DFT results

We ran LDA on a substitutional Pb impurity at the Ga site (PbGa) (site 3 of 3) in Al4Ga3InSe8 (space group P3m1) (1 in every 9 substituted) and found that its theoretical HOMO-LUMO gap is 0.000 eV. When the neutral Cl self-interstitial (Cl_i) in Bi2Cl2MgMnS4 (space group C2/m) (30-atom simulation cell) is calculated with LDA (remark: not the ground state), the total magnetic moment per cell is 14 μ_B and the largest single-site spin moment (m_max) is 4.589 μ_B. We ran PET-OMAD-S (machine-learned potential) on neutral C on the Si site (CSi) in CSc3Si (space group Pm-3m) (35-atom cell, chemical potentials of the pure elements) and found that its formation enthalpy is 4.1 eV. When an isolated sheet of MgO6Si2Sn (space group R3) (1 layer thick) is calculated with HSE06+D3, the theoretical electronic band gap is 4.5 eV. We ran r2SCAN+rVV10 on Ba2CuGe2O7 (space group P-421m) and found that its total magnetic moment per atom is 0.1 μ_B/atom. We ran rev-vdW-DF2 on an isolated sheet of AlLiP2S6 (space group C2/c) (1 layer thick) and found that its conduction band minimum below the vacuum level is 3.8 eV. When the neutral Al vacancy (VAl) (next to 8 Al, 1 Mo and 3 Ta) in Al8CuMoTa (space group Cm) (33-atom cell, chemical potentials of the pure elements) is calculated with r²SCAN, the formation enthalpy is 2.4 eV. We ran r2SCAN+rVV10 on the Cu2Sn3(0001) surface (space group P63/mmc) (thickness t = 18.8 Å) and found that its theoretical electronic band gap is 0.0 eV.